Simulation summary

SG4 gives a neutral Ru-on-Ni antisite defect (12-fold site) in La$_6$RuNi$_4$Al$_3$Sn (P$\bar{6}$m2, #187) (supercell size: 30 atoms) (remark: doubtful: the average over energy may be far from the value at the Fermi level itself, and can even change the other way) a density of states within about 0.4 eV of the Fermi level of 0.900 states/eV per atom. HSE predicts that a neutral vacant La site in LaNiGe (P6$_3$/mmc, #194) (supercell size: 24 atoms) has a density of states within about 0.4 eV of the Fermi level of 0.738 states/eV per atom. GGA-PBEsol predicts that an ultrathin sheet of SbSe$_2$ has an ionization energy of 5.05 eV. BEEF-vdW gives a neutral vacant Ga site in VPtGa (I4mm, #107) (supercell size: 27 atoms) a density of states within about 0.4 eV of the Fermi level of 0.620 states/eV per atom.